## amorphous In-Ga-Zn-O (In:Ga:Zn = 2:1:2), Zn atom (bonded to 4 O; 3.66 Å from the defect) at an O vacancy holding one H (charge -1; as H on metal; the missing O was bonded to 3 In and 1 Zn; nearest metals In at 1.8 Å, In at 2.2 Å, Zn at 2.2 Å, In at 2.3 Å and Zn at 3.7 Å)
LAK on r²SCAN geometries results
remark: such values missed their lab check; a learned potential made the glass; it may ionize in a larger cell; metals trap two of the electrons, and in HSE06 such forms are almost never as stable as charge +1
quadrupole coupling C_Q of ⁶⁷Zn: -18.5 MHz

## a-GaZnO (Ga:Zn = 1:2), Zn atom (bonded to 4 O; 3.39 Å from the defect) at an O vacancy holding one H (charge -1; as H on metal; the missing O was bonded to 1 Ga and 2 Zn; nearest metals Zn at 1.4 Å, Ga at 1.6 Å, Zn at 2.3 Å, Zn at 3.2 Å and Zn at 3.3 Å)
r2SCAN meta-GGA results
remark: such values missed their lab check; a learned potential made the glass; metals trap two of the electrons, and in HSE06 such forms are almost never as stable as charge +1
quadrupole coupling C_Q of ⁶⁷Zn: 39.0 MHz
field-gradient asymmetry η: 0.87

## amorphous In-Ga-Zn-O (In:Ga:Zn = 1:3:6), Zn atom (with a share of the trapped electrons; neighbours O at 1.94, 1.98 and 1.99 Å; nearest metal Zn at 2.39 Å; 3.46 Å from the defect) at interstitial H (charge -1; as a hydroxyl; nearest metals Zn at 2.2 Å, Zn at 2.4 Å, Ga at 2.4 Å, Zn at 2.7 Å and Zn at 2.8 Å)
HSE06 on r²SCAN geometries results
remark: such values missed their lab check; a learned potential made the glass; metals trap two of the electrons, and in HSE06 such forms are almost never as stable as charge +1; includes a lasting rearrangement of the glass; the sign means little, as η is near 1
quadrupole coupling C_Q of ⁶⁷Zn: 9.2 MHz
field-gradient asymmetry η: 0.80

## a-GaZnO (Ga:Zn = 1:5), Zn atom (bonded to 4 O at 1.93 to 2.12 Å), pristine structure from quench run 6
r²SCAN with semicore states results
remark: such values missed their lab check; a learned potential made the glass
quadrupole coupling C_Q of ⁶⁷Zn: 24.9 MHz